| Crystal | Space group | System | Theory | Remark | Result |
|---|---|---|---|---|---|
| AlN | P63mc | cleavage along the (0001) plane, wurtzite structure, cut between atomic planes 1.90 Å apart, with Al outermost on one side and N on the other | DFT (r2SCAN) | - | traction at a rigid opening displacement of 0.15 Å 29.7 GPa; traction at a rigid opening displacement of 0.3 Å 44.1 GPa; traction at a rigid opening displacement of 0.45 Å 50.2 GPa; traction at a rigid opening displacement of 0.6 Å 51.2 GPa; traction at a rigid opening displacement of 0.8 Å 49.4 GPa; traction at a rigid opening displacement of 1.05 Å 43.5 GPa |
| amorphous oxide of In and Ga in the atomic ratio 2:1 | - | In atom (with a share of the trapped electrons; neighbours O at 2.08, 2.11, 2.50 and 2.56 Å; nearest metal In at 2.97 Å; 1.64 Å from the defect) at an O vacancy (charge 0; the missing O was bonded to 4 In; nearest metals In at 1.6 Å, In at 2.2 Å, In at 2.2 Å, In at 2.6 Å and In at 3.6 Å) | r2SCAN ΔSCF | not checked against measurements; a learned potential made the glass | XPS chemical shift ΔE_b of the In 3d level relative to its mean in the defect-free film -0.26 eV |
| CuAl2 | I4/mcm | Cl randomly substituted for Al, 11.9 per 100 lattice sites, or 18% of the Al sites, atoms at rest, averaged over directions | r2SCAN + Kubo-Greenwood on PBEsol geometries | the lattice partly rebuilt itself on relaxing; a cell changed shape, which a film might not allow | residual resistivity ρ_0 123 micro-ohm cm; residual electrical resistivity normalized by defect concentration 10 μΩ cm per % of sites |
| monoclinic HfO2(010) film with W(110) top and bottom electrodes and 5.6 × 10¹⁴ cm⁻² of extra oxygen | - | O atom (bonded to 1 Hf at 2.06 Å and 3 W at 2.08 to 2.19 Å; 2.9 Å from the defect's centre; 1.3 Å outside the electrode's outer plane) at C on O's site (1.5 Å outside the electrode's outer plane) in a stack | r2SCAN ΔSCF | atoms' shifts narrowly missed their lab check; one small model of the interface; the shift's zero is unsure by a few tenths of an eV | O 1s CLS vs. the average BE 3–5.5 Å from the metal in defect-free m-HfO2(010) 0.42 eV |
| amorphous In-Zn oxide (In:Zn = 1:2) | - | Zn atom (neighbours O at 1.92, 1.94 and 1.97 Å; nearest metal Zn at 2.75 Å; 1.89 Å from the defect) at an O vacancy with one H 2.7 Å away (charge 0; as H on metal; the missing O was bonded to 1 In and 3 Zn; the metals nearest to the vacant site are Zn at 1.8 Å, Zn at 1.9 Å, Zn at 1.9 Å, In at 2.6 Å and In at 2.9 Å) | HSE06 on r2SCAN geometries | a learned potential made the glass; it may ionize in a larger cell; this form is never the stable one in HSE06 | l = 0 component of the spin population in the atom's PAW augmentation sphere 0.030 electrons; atomic p spin population (PAW sphere) 0.043 electrons; d-orbital spin population in the atom's PAW sphere 0.014 electrons |
| rutile SnO2 | - | Os_Sn, net spin 3 μB at charge +1 and 2 μB at charge 0 | DD-r2SCAN | - | charge-state transition level (0/+1) referenced to the VBM 2.69 eV; charge-state transition level (0/+1) under the CBM 1.29 eV |
| HfC | Fm-3m | Ge_C, rich limits set by the pure elements or spontaneous vacancies, ignoring other compounds | DFT (r2SCAN) | not checked against measurements | heat of solution of bulk germanium at the Hf-rich limit 2.10 eV; heat of solution of bulk germanium at the C-rich limit 3.54 eV |
| an O vacancy with added H near the interface of amorphous Al2O3 on amorphous SiO2 | - | 1.2 Å into the amorphous Al2O3 from interface 2 | hybrid DFT (HSE06) | one site in one model; a lower structure may be missing; not checked against measurements | reaction energy of passivation with H2 as the atomic reservoir, E_F at midgap of amorphous Al2O3 (negative if exothermic) -0.29 eV |
| amorphous In-Ga-Zn oxide (In:Ga:Zn = 2:1:3) | - | O atom (bonded to 2 Ga and 1 Zn at 1.84 to 2.00 Å), defect-free, quenched sample 6 | HSE06 on r2SCAN geometries | such values missed their lab check; a learned potential made the glass | C_Q(¹⁷O) 4.15 MHz |
| bare Ta(110) | - | surface Ta atom (bonded to H and 10 Ta; level with the adsorbate-free surface's top heavy atom; one of 2 alike) beside reacted MgCp2 (split into C10H8Mg (on Ta) and 2 × H (on Ta)), coverage 0.81 per nm² | r2SCAN+rVV10 | other products may be lower | length of the Ta–H bond 1.93 Å; length of the shortest tantalum–tantalum bond 2.78 Å; max. Ta-Ta bond distance 3.30 Å |
| decomposition of adsorbed Mo(NH)(CO)4 to adsorbed Mo(NH)(CO)3 and CO over the Mo/N-terminated (001) surface of β-Mo2N | - | - | optB88-vdW//rev-vdW-DF2 | the same calculation in rev-vdW-DF2 missed its lab check; an earlier saddle may be higher | activation barrier relative to the adsorbed reactant 0.13 eV |
| HfZrO4 | Pc | Rh on Hf's site, polar orthorhombic phase, Hf and Zr in alternate (001) planes, charge -2, spin 1/2, about C1 symmetry, nucleus: O with 1 Hf at 2.13 Å, 1 Rh at 2.13 Å and 2 Zr at 2.15 to 2.22 Å, 2.13 Å from the atom with the most spin | hybrid DFT (HSE06) | - | PAW-sphere p spin population of the atom 0.004 electrons |
| surface of dried amorphous SiO2, with exposed Si atoms under strain and 1.4 free OH per square nanometre | - | N atom (bonded to 2 C and Si; one of 2 alike) of intact adsorbed SiH(NMe2)3, coverage 0.69 per nm² | r2SCAN on r2SCAN+rVV10 geometries | one small patch, and a learned potential made the glass; the surface is metastable, as it has a lower form; at best metastable, as a reacted form is lower | ground-state Bader charge of N -1.58 e; net Bader charge of the core-ionized nitrogen atom, core-hole charge included -1.33 e; core-hole-induced increase in the adsorbate's Bader electron count (overestimates CT) 0.08 |
| F diffusion along the Σ7 (21-30)[0001] symmetric tilt grain boundary in hcp Ru | - | - | DFT-PBEsol | the same calculation in r2SCAN missed its lab check | migration energy of the F–vacancy pair on Ru sites along [0001] 2.25 eV; migration energy of the F–vacancy pair on Ru sites along [4-510] 3.44 eV; E_m of interstitial F along [0001] 0.71 eV; E_m of interstitial F along [4-510] 2.98 eV |
| bare InAs(110) | - | Cl atom (in Cl3Hf; bonded to Hf; Cl-Hf 2.33 Å; one of 2 alike) of the adsorbed product of the step HfCl4 → HfCl3* + Cl*, coverage 0.64 per nm² | r2SCAN ΔSCF on r2SCAN+rVV10 geometries | not checked against measurements; the product may have lower forms | Cl 2p3/2 BE shift (reference: Cl attached to Hf in HfCl4 vapor) -1.47 eV; Cl 2p3/2 CLS in the initial-state approximation, relative to Cl bonded to Hf in isolated HfCl4 molecules 0.39 eV; final-state contribution to the Cl 2p3/2 core-level shift relative to Cl bonded to Hf in gas-phase HfCl4 -1.86 eV |
| TiSi2 | Cmcm | one extra Sn atom, having taken the site of one Si, which it pushed off | DFT (r2SCAN) | - | atomic magnetic moment of tin 0 Bohr magnetons; V_rel 30.4 Å^3; d_min(Sn-Si) 2.57 Å; d_min(Sn-Ti) 2.67 Å |
| BAs (F-43m) with Si on 6.25% of the B sites (2.3×10²¹ cm⁻³) | - | periodic array of neutral dopants, at the undoped r2SCAN lattice, no spin-orbit coupling | LAK on r2SCAN geometries | the same calculation in HSE06 missed its lab check | calculated energy gap change due to doping, between the band edges of host character -0.122 eV |
| ZnTe | - | Ge_Te, charge -2, no free-carrier scattering, 1e20 defects/cm³ | r2SCAN + T-matrix and Boltzmann transport | this method missed its lab check on dopants that give free carriers; the defect's scattering is probably a little low; the change in the bonds probably reaches beyond the atoms calculated | 300 K lattice thermal conductivity with phonon MFPs boundary-limited to 20 nm 2.65 W m⁻¹ K⁻¹; 300 K lattice thermal conductivity with phonon MFPs boundary-limited to 100 nm 5.47 W m⁻¹ K⁻¹; 300 K lattice thermal conductivity with phonon MFPs boundary-limited to 1000 nm 10.7 W m⁻¹ K⁻¹ |
| O vacancy with added S near the interface of amorphous Al2O3 on β-Ga2O3(-201) | - | 1.1 Å into the amorphous Al2O3 from interface 1 | DFT (r2SCAN) | one site in one model; the glass itself may hold the carrier; the passivant doesn't stay bonded at the defect; includes a wider rearrangement of the stack; its depth differs with its charge; the same calculation in HSE06 missed its lab check | ε(+6/+4) above the β-Ga2O3 valence band maximum 0.87 eV |
| zircon-type ZrSiO4 | - | nearest-neighbor F_O–Y_Zr pair, charge +1, spin 1/2, about C1 symmetry, nucleus: O with 1 Si at 1.60 Å, 1 Zr at 2.21 Å and 1 Y at 2.33 Å, 2.53 Å from the atom with the most spin | PBEsol on HSE06 geometries | - | ¹⁷O A_iso -1.57 MHz; axial component of the ¹⁷O hyperfine tensor, (A∥ − A_iso)/2 -9.17 MHz; e²qQ/h for ¹⁷O -2.74 MHz; site spin magnetisation (Voronoi-cell integration) 0.057 electrons |
| the reaction cyclo[C(CH2CH3)(SiI2)CHCHCHCH]* → cyclo[C(CH2CH3)(SiI)CHCHCHCH]* + I* on Co/Si-terminated CoSi2(110) | - | - | harmonic transition-state theory on RPBE//rev-vdW-DF2 | - | log10 k_f(200 °C) in s⁻¹ 13.0; log10 k_f(300 °C) in s⁻¹ 13.1; log10 k_f(400 °C) in s⁻¹ 13.1; log₁₀(k_−1/s⁻¹), reverse step, per site with θ = 1 for each reacting adsorbate, T = 300 °C 8.5 |
| short-circuited Pt(111)/Hf0.5Zr0.5O2(111)/Pt(111) capacitor with the film in the ferroelectric Pca2_1 phase | - | 6 cation planes thick, ordered alloy, fcc Pt strained to fit the film, abrupt single-domain model, polarization counted from cubic fluorite, with Al in place of all the outermost cations and 1/2 O removed for each outermost cation at its top interface, polarized away from the top interface | RPBE on r2SCAN+rVV10 geometries | not checked against measurements; an electrode reconstructed | out-of-plane electric field in the film (negative when opposite to the polarization) -0.5 MV/cm |
| m-ZrO2 | - | nearest-neighbor Mg_Zr–Mg_Zr pair, charge -2 | DFT (r2SCAN) | such values missed their lab check | ΔE_B(O 1s) w.r.t. perfect bulk (initial-state approx., 1 atom, 1.2 Å from defect center) -1.09 eV; ΔE_B(O 1s) w.r.t. perfect bulk (initial-state approx., 1 atom, 1.9 Å from defect center) 1.55 eV; ΔE_B(O 1s) w.r.t. perfect bulk (initial-state approx., 1 atom, 2.4 Å from defect center) -0.80 eV; ΔE_B(O 1s) w.r.t. perfect bulk (initial-state approx., 1 atom, 2.7 Å from defect center) -0.73 eV; ΔE_B(O 1s) w.r.t. perfect bulk (initial-state approx., 1 atom, 2.9 Å from defect center) -0.64 eV; initial-state O 1s core-level binding-energy shift relative to the perfect crystal (single atom 3.0 Å from the defect center, lower value of the 2 inequivalent sites at that distance) -0.68 eV |
| amorphous HfO2 with 6.7×10¹⁴ F atoms/cm² | - | ligand transfer F* + BBr3 → Br* + BFBr2, which hands Br to a top Hf atom (originally bonded to 5 F and 1 O), 1.19 nm² cell | HSE06-D3(BJ)//r2SCAN+rVV10 | not checked against measurements; one patch of a glass that a learned potential made; the surface is metastable, as it has a lower form | adsorption energy of the reactant in the initial state, negative when bound -1.51 eV; overall reaction energy, separated reactants to separated products -0.50 eV; reaction energy from the separated reactants to the adsorbed products, before desorption -0.67 eV; desorption energy of the product molecule 0.18 eV |
| P42/nmc tetragonal HfO2, K on 6.25% of cation sites, compensating O vacancies on 4.69% of O sites | - | stress-free, one quasi-random Hf30K2O61 cell | r2SCAN+rVV10 | this method missed its lab check; the tetragonal cell is distorted, and is tetragonal only on average; the cell is held, and may deform if free | mean static dielectric constant at fixed strain 34.7; lowest principal static dielectric constant at constant strain 22.2; middle principal static relative permittivity at fixed strain 26.0; largest eigenvalue of the static dielectric tensor at fixed strain 55.9 |
| bare (100) face of diamond, reconstructed 2×1 with symmetric dimers | - | Cl atom (in Cl3Si; bonded to Si; one of 3 alike) of reacted SiCl4 (split into Cl3Si (on C) and Cl (on C)), coverage 0.99 per nm² | PBEsol ΔSCF on r2SCAN+rVV10 geometries | not checked against measurements; other products may be lower | Cl 2p3/2 BE shift (reference: Cl attached to Si in SiCl4 vapor) -1.45 eV |
| Ru substituting for Sc at the coincidence interface of Al3Sc(111) with Ru(0001) | - | substituting on the most compressed Sc site, one solute atom per 0.87 nm², matched at 3:13 surface cells, rotated by 16.1°, Ru strained by 2.7% and 2.7% | DFT (r2SCAN) | not checked against measurements; an idealized interface, with no sites tried inside the Ru | segregation energy E_seg (zero: solute substituting in bulk Al3Sc, negative: bound) -1.16 eV |
| splitting of surface-bound Si2H6 into surface-bound SiH3SiH2 and H on the Ni/Si-terminated (111) face of NiSi already carrying 1.7 CH2CHCH2 adsorbates per square nanometer | - | 1.16 nm² cell | rev-vdW-DF2 | this method missed its lab check on clean surfaces' barriers; it binds differently on the clean surface; the clean surface's value is doubtful | E_TS(covered) − E_TS(clean), both relative to the gas phase 0.05 eV |
| W(CO)6 adsorbed on bare Si0.5Ge0.5(100), with buckled dimers (p(2×2)) | - | coverage 0.82 per nm², intact | r2SCAN+rVV10 | one random arrangement of the alloy | nearest nonbonded approach of adsorbate O to surface Si 3.22 Å |
| perovskite BaZrO3 with 1 Ga for Zr and 1 interstitial H in 8 formula units | - | lowest arrangement found, stress-free, space group Pm, pseudocubic axes a ≤ b ≤ c | PBEsol on r2SCAN+rVV10 geometries | not checked against measurements; its symmetry isn't settled | avg. Ga Born effective charge (BEC, aa component) 3.88 e; average Born effective charge of Ga along the b axis 4.02 e; average dynamical effective charge of gallium in the c direction 3.51 e; avg. O Born effective charge (BEC, aa component) -2.87 e; average Born effective charge of O along the b axis -2.85 e; average dynamical effective charge of oxygen in the c direction -2.82 e |
| a-InGaZnO (In:Ga:Zn = 1:3:6) | - | O atom (bonded to 3 Ga; 3.33 Å from the defect) at interstitial H (charge -1; as a hydroxyl; nearest metals Ga at 2.5 Å, Zn at 2.5 Å, In at 3.0 Å, In at 3.0 Å and Ga at 3.0 Å) | HSE06 on r2SCAN geometries | such values missed their lab check; a learned potential made the glass; it may ionize in a larger cell; metals trap two of the electrons, and in HSE06 such forms are almost never as stable as charge +1 | C_Q(¹⁷O) 5.99 MHz |
| amorphous Ga-Zn oxide (Ga:Zn = 1:2) | - | O atom (bonded to 2 Ga and 1 Zn at 1.80 to 1.96 Å), defect-free, quenched sample 7 | DFT (r2SCAN) | such values missed their lab check; a learned potential made the glass | C_Q(¹⁷O) 5.36 MHz; electric-field-gradient (EFG) asymmetry η 0.64 |